formula	symmetry	system	theory	remark	result
amorphous In-Ga-Zn oxide (In:Ga:Zn = 2:1:1)	-	O atom (bonded to 1 In, 1 Ga and 2 Zn at 1.88 to 2.40 Å), defect-free, quenched sample 3	r2SCAN	such values missed their lab check; a learned potential made the glass	quadrupole coupling C_Q of ¹⁷O 3.85 MHz; field-gradient asymmetry η 0.87
the reaction Ta(NH3)F5* → Ta(NH3)F4* + F* on N-terminated ε-TaN(10-11)	-	-	harmonic transition-state theory on optB88-vdW//rev-vdW-DF2	the same calculation in rev-vdW-DF2 missed its lab check on barriers	log10 of the forward rate constant in s⁻¹ (200 °C) 10.3; log10 of the forward rate constant in s⁻¹ (300 °C) 10.8; log10 of the forward rate constant in s⁻¹ (400 °C) 11.1; log10 of the backward rate constant in s⁻¹ (300 °C, per site at unit coverages) 1.3
Si(001)/SiO2 interface	-	Si dangling bond (backed by three Si, a model of the Pb1 centre) near the interface, 0.6 Å into the Si from interface 2, total charge 0, reaction: Si-H + H′2 → Si-H′ + HH′	r2SCAN	one path at one site in one model; the same calculation in HSE06 missed its lab check	energy of the initial state relative to the neutral passivated site alone and H2 in the gas 0.34 eV; energy of the transition state relative to the neutral passivated site alone and H2 in the gas 2.85 eV; energy of the final state relative to the neutral passivated site alone and H2 in the gas 0.15 eV
clean (111) surface of platinum	-	reaction Ru(tmm)(CO)3 → Ru(tmm)(CO)2* + CO* (Ru(tmm)(CO)3 = tricarbonyl(trimethylenemethane)ruthenium) at a full inhibitor layer of bis(dimethylamino)dimethylsilane (bound by SiMe2(NMe2)2 → SiC6H17N2* + ½ H2; 1.2 per nm²), 1.67 nm² cell, gas at 10 Pa	transition-state theory on optB88-vdW//r2SCAN+rVV10	not checked against measurements; with estimated vibrations	log10 of the net rate per site in s⁻¹, ignoring competing reactions (150 °C) 4.2; log10 of the net rate per site in s⁻¹, ignoring competing reactions (250 °C) 4.2; log10 of the net rate per site in s⁻¹, ignoring competing reactions (350 °C) 4.1
carborundum (SiC)	F-43m, #216	(111) CTB, a rotation twin, with 10×10²⁰ free electrons per cm³	r2SCAN	-	expansion normal to the fault 0.009 Å
amorphous In-Zn-O with In:Zn = 1:3	-	O atom (neighbours Zn at 1.89 Å (which has 4 O), Zn at 1.90 Å (4 O), Zn at 1.93 Å (4 O)), defect-free, quenched sample 3, 1 eV broadening, energy scale calibrated to ZnO's measured peak	r2SCAN with a full core hole	not checked against measurements; a learned potential made the glass	peak cross-section of the O K-edge absorption (1st of 4 peaks) 0.94 Mb; peak cross-section of the O K-edge absorption (2nd of 4 peaks) 0.94 Mb; peak cross-section of the O K-edge absorption (3rd of 4 peaks) 0.45 Mb; peak cross-section of the O K-edge absorption (4th of 4 peaks) 0.42 Mb
F adsorbed on Si(100)-(2×1):H, one H per dimer atom	-	coverage 0.85 per nm²	HSE06-D3//r2SCAN+rVV10	not checked against measurements; a bond of the surface opens	adsorption energy (negative if bound) -3.57 eV; adsorption energy (against half a free F2 molecule) -2.80 eV
reaction Co(acac)3(g) + 2 SiH4(g) → CoSi2(s) + 2 CH3CCH(g) + 3 CH2CO(g) + 3 CO(g) + 15/2 H2(g)	-	acac: acetylacetonate	RPBE//rev-vdW-DF2	this method missed its lab check, putting depositions too far uphill	electronic reaction energy 9.54 eV; reaction free energy with each gas at 1 bar (200 °C) -0.88 eV; reaction free energy with each gas at 1 bar (300 °C) -2.72 eV; reaction free energy with each gas at 1 bar (400 °C) -4.57 eV
scandium trialuminide (Al3Sc)	Pm-3m, #221	Au_Sc defect, rich limits set by the pure elements or spontaneous vacancies, ignoring other compounds	RPBE on r2SCAN geometries	not checked against measurements	solution energy (Al-rich, Au from bulk Au) 0.45 eV; solution energy (Sc-rich, Au from bulk Au) 2.19 eV
Ba2TiO4 in the Ruddlesden-Popper structure	-	(001) film at 0% biaxial strain, space group Fmm2, the ideal Ruddlesden-Popper cell's axes a ≤ b	PBEsol	not checked against measurements	lattice constant a 3.986 Å; lattice constant b 3.986 Å; lattice constant c 13.199 Å; volume per formula unit 104.85 Å³; mean bond angle at the anions that join octahedra 177.5 degrees
the reaction SiCl3I* → SiCl2I* + Cl* on Ru/Si-terminated CsCl-type RuSi(110)	-	-	RPBE//rev-vdW-DF2	not checked against measurements	reaction energy (each species adsorbed separately) -0.85 eV
the aqueous cleavage of the Ge-O bond of Ge(OH)F2-OGe(OH)3 (a cluster model of GeO2) by HF with H3O⁺	-	3 further explicit waters, etchant at 1 mol/L, its parts already together, associative path	r2SCAN-D4/SMD//B3LYP-D4	this method missed its lab check	Gibbs energy barrier at 25 °C (largest rise from the reactants or any minimum reached first, even off the path) 43.4 kJ/mol; log10 of the Eyring rate per bond in s⁻¹ (25 °C, 1 mol/L of preassociated etchant) 5.2
gaseous PHEt	-	name: ethylhydridophosphorus	binary-encounter-Bethe (BEB) theory on Hartree-Fock orbitals with an ωB97M-V threshold	not checked against measurements	total electron-impact ionization cross section at 10 eV 0.199 Å²; total electron-impact ionization cross section at 12 eV 0.709 Å²; total electron-impact ionization cross section at 15 eV 1.80 Å²; total electron-impact ionization cross section at 20 eV 3.97 Å²; total electron-impact ionization cross section at 30 eV 7.06 Å²; total electron-impact ionization cross section at 50 eV 9.34 Å²
the aqueous reaction H2O + SiCl(SiH3)3 → HCl + Si(OH)(SiH3)3	-	undissociated molecules at 1 mol/L in pure water, no explicit solvent	ωB97M-V/C-PCM//B3LYP-D4	checked against only a few measurements	Gibbs energy of reaction at 25 °C 15.8 kJ/mol
dissociative electron attachment to gas-phase In(NH2)2 forming NH2⁻ and In(NH2)	-	-	CCSD(T)//ωB97X-D3(BJ)	not checked against measurements	thermochemical threshold energy at 0 K 0.44 eV
the reaction Ru(CH2CHCHCH2)(PhEt)* → Ru(CH2CHCHCH)(PhEt)* + H* on Ru(0001)	-	PhEt: ethylbenzene	harmonic transition-state theory on RPBE//rev-vdW-DF2	-	log10 of the forward rate constant in s⁻¹ (200 °C) 5.7; log10 of the forward rate constant in s⁻¹ (300 °C) 6.9; log10 of the forward rate constant in s⁻¹ (400 °C) 7.8; log10 of the backward rate constant in s⁻¹ (300 °C, per site at unit coverages) -3.9; log10 of the reaction probability per collision from the gas (300 °C) -7.6
4:1:1 amorphous In-Sn-Zn oxide (In:Sn:Zn atomic ratio)	-	-	r2SCAN	a learned potential made the glass; not checked against measurements; sensitive to soft modes	ionic part of the static dielectric constant 11.4
second transition state in the aqueous cleavage of the Si-O bond of SiF3-OGe(OH)3 (a cluster model of SiGe's oxide) by water	-	3 further explicit waters, in pure water, associative path; at this point: H transfer	B3LYP-D4/C-PCM	-	Si-O distance (bond to the leaving group) 1.653 Å; magnitude of the imaginary frequency 487 cm-1
beta-trisilicon tetranitride	-	B_N defect, on the 2c site with 3 Si neighbours at a mean 1.73 Å	HSE06	the host's gap may be too narrow	transition level above valence band (+1/0) 0.79 eV; transition level below conduction band (+1/0) 4.98 eV; transition level above valence band (0/-1) 3.70 eV; transition level below conduction band (0/-1) 2.06 eV; transition level above valence band (-1/-2) 4.77 eV; transition level below conduction band (-1/-2) 0.99 eV
gaseous BOCl⁻	-	doublet, anion of: chlorooxoboron	ωB97X-D3(BJ)	-	harmonic wavenumber (mode 1 of 3 in ascending order) 289 cm-1; harmonic wavenumber (mode 2 of 3 in ascending order) 494 cm-1; harmonic wavenumber (mode 3 of 3 in ascending order) 1680 cm-1
gaseous GeBrI2	-	name: bromodiiodogermyl radical	ωB97X-D3(BJ)	-	harmonic wavenumber (mode 1 of 6 in ascending order) 63 cm-1; harmonic wavenumber (mode 2 of 6 in ascending order) 74 cm-1; harmonic wavenumber (mode 3 of 6 in ascending order) 101 cm-1; harmonic wavenumber (mode 4 of 6 in ascending order) 223 cm-1; harmonic wavenumber (mode 5 of 6 in ascending order) 286 cm-1; harmonic wavenumber (mode 6 of 6 in ascending order) 318 cm-1
gaseous CdS	-	name: cadmium monosulfide	ωB97X-D3(BJ)	-	zero-point energy 0.025 eV; harmonic wavenumber 398 cm-1
the gas-phase dissociation AsH2Cl → AsH2 + Cl	-	-	PBE0-D3(BJ)//ωB97X-D3(BJ)	not checked against measurements	bond dissociation energy at 0 K 3.14 eV
gas-phase dissociation B(CH2Ph)Cl2 → B(CH2Ph)Cl + Cl	-	-	r2SCAN-D4//ωB97X-D3(BJ)	not checked against measurements	bond dissociation energy at 0 K 5.08 eV
an adlayer of atomic I on Si-terminated TiSi(210) (axes b < c < a)	-	0.97 nm² cell	rev-vdW-DF2	-	work function (8.2 per nm²) 5.16 eV; mean Bader charge per adsorbate (8.2 per nm²) -0.37 e
romarchite (tin(II) oxide)	-	(H_i–H_i) defect complex, charge +2, atom: Sn with 3 O at 2.11 to 2.22 Å, 2.5 Å from the defect	HSE06 ΔSCF on r2SCAN geometries	such values missed their lab check, which had only other elements	core-level Sn 3d binding-energy shift (relative to the perfect crystal) 0.49 eV
Ti2InN MAX phase	-	r2SCAN structure	r2SCAN + Boltzmann transport with a constant mean free path	this method missed its lab check	apparent carrier density from the size of the mean Hall coefficient at 295 K 1.82 ×10²² cm⁻³; Hall mobility at 295 K per nm of mean free path 2.06 cm²/(V s)
an intermediate of the gas-phase reaction Hf(CH3O)3Cp + Si(NH2)4 → Hf(CH3O)3(NH2) + Si(NH2)3(cyclo[CHCHCHCHCH])	-	singlet, with both the old and the new bonds; second reactant: a molecular model of an amino group; surface modeled: silicon nitride	PW6B95-D3(BJ)//ωB97X-D3(BJ)	not checked against measurements	enthalpy at 298 K relative to the separated reactants 65.5 kJ/mol
HfHNCl adsorbed on HfN(100) exposing both Hf and N atoms	-	-	optB88-vdW//rev-vdW-DF2	the same calculation in rev-vdW-DF2 missed its lab check	formation energy (against Hf(s), HCl(g), NH3(g) and H2(g)) -3.90 eV
SiO2 (amorphous, 4.1 surface OH per nm²)	-	N atom (in a molecule with no bond to the surface; bonded to 2 C and Si; accepting an H bond from O) of intact adsorbed SiH3(NiPr2), coverage 0.69 per nm²	PBEsol ΔSCF on r2SCAN+rVV10 geometries	not checked against measurements; one small patch, and a learned potential made the glass; the surface is metastable, as it has a lower form; at best metastable, as a reacted form is lower	core-level N 1s binding-energy shift (relative to N bonded to 2 C and Si in gaseous SiH3(NiPr2)) 0.70 eV
the gas-phase dissociative electron attachment e⁻ + OAc → CO2 + CH3⁻	-	parent molecule: the neutral radical of the acetato ligand	CCSD(T)//ωB97X-D3(BJ)	not checked against measurements	thermochemical threshold energy at 0 K -0.73 eV
As_2O≡Ga• centre near the interface of Al2O3 on Ga-terminated GaAs(001)	-	0.5 Å into the GaAs from interface 2, the lower cation-terminated (001) face of GaAs against Al2O3, total charge 0, reaction: Ga• + H2O → Ga-OH + H	r2SCAN+rVV10	one path at one site in one model; the released atom ends up bonded, not free; the products have a lower arrangement; not checked against measurements	energy of the final state relative to the neutral dangling bond alone and H2O in the gas -0.32 eV